We ran hybrid DFT (HSE06) on a Ta atom occupying a Si lattice site in hafnon (hafnium(IV) silicate) and found that its minimum Ta–O interatomic distance in charge state +1 is 1.81 Å, its Ta off-site displacement, q = +1 is 0.00 Å, its minimum Ta–O interatomic distance in charge state 0 is 1.86 Å, its Ta off-site displacement, q = 0 is 0.00 Å, its minimum Ta–O interatomic distance in charge state -3 is 1.86 Å and its Ta off-site displacement, q = -3 is 0.31 Å.